crystal	space group	case	theory	remark	result
LiIrB	Fddd	r²SCAN geometry, a < b < c setting	HSE06	-	ρλ along the a axis at constant λ 63.7 ×10⁻¹⁶ Ω m²; ρ₀λ product along b (constant mean free path approximation) 48.9 ×10⁻¹⁶ Ω m²; product of bulk resistivity and electron mean free path for current along c, with constant mean free path 97.3 ×10⁻¹⁶ Ω m²; product of bulk resistivity and electron mean free path ρ_0λ (constant λ, conductivity averaged over directions) 64.6 ×10⁻¹⁶ Ω m²
monoclinic HfO2	P21/c	Hf-site Rh (Rh_{Hf}), M_tot = 0 μ_B at q = -1, M_tot = 1 μ_B at q = -2	r2SCAN	the host also self-traps holes; such energies were too low in their lab check	vertical PL energy, valence band hole captured by the defect at q = -2 2.15 eV